Simulation summary

| Crystal | Symmetry | Case | measured | Method | Remark | Result |
|---|---|---|---|---|---|---|
| Mo3W5Ta | P-1 | Hf_Ta, 1 in 4 | - | HISS | - | density of electronic states g(E) within roughly 0.4 eV on either side of the Fermi level 0.311 states/eV per atom |
| Ca5InGa2 | Fmmm | neutral In interstitial, 32-atom cell | - | mBEEF | - | density of electronic states g(E) within roughly 0.4 eV on either side of the Fermi level 0.673 states/eV per atom |
| HfSc14Mg | P4/mmm | Va_Sc× (site 5 of 5), 32-atom cell | - | GGA-PBEsol | - | density of electronic states g(E) within roughly 0.4 eV on either side of the Fermi level 1.682 states/eV per atom |
| CuCo4Ti | F-43m | - | - | r²SCAN | doubtful | density of electronic states g(E) within roughly 0.4 eV on either side of the Fermi level 0.897 states/eV per atom; degree of spin polarisation around EF -56.27 %; maximum local spin moment 1.623 μ_B |
| Ge4Si11C | Cm | - | - | OFR2 | - | density of electronic states g(E) within roughly 0.4 eV on either side of the Fermi level 0.064 states/eV per atom |
| Ti4InGeC2 | P-6m2 | - | - | vdW-DF-C09 | - | density of electronic states g(E) within roughly 0.4 eV on either side of the Fermi level 0.405 states/eV per atom |
| Pt2IrLa3 | C2/m | - | - | GAM | - | density of electronic states g(E) within roughly 0.4 eV on either side of the Fermi level 0.688 states/eV per atom |
| MnCo2Sn | Fm-3m | - | ordered moment 3.6 μB (L2_1, for Mn) | DFT-LDA | - | density of electronic states g(E) within roughly 0.4 eV on either side of the Fermi level 0.542 states/eV per atom; degree of spin polarisation around EF 29.15 %; maximum local spin moment 3.055 μ_B |